Calculated properties

At the r2SCAN level, Cd2HgSe3 (P3m1) shows a theoretical density of 6.285 g/cm³, an average nearest-neighbor distance ⟨dNN⟩ of 2.662 Å, a cell length a of 4.356 Å, a cell length c of 10.65 Å and an average distance from the Se site to its 4 nearest neighbors of 2.666 Å.
At the r²SCAN+rVV10 level, W3Ta7 (C2/m) shows a calculated VBM–CBM gap of 0.00 eV.
According to MS1, K2AgBr7 (I4/mmm) has an atomic volume of 37.0 A^3/atom.
According to PET-MAD-S 1.6+D3(BJ) (machine-learned potential), Cs3KAg2P2 (Pm) has an atomic volume of 32.3 A^3/atom.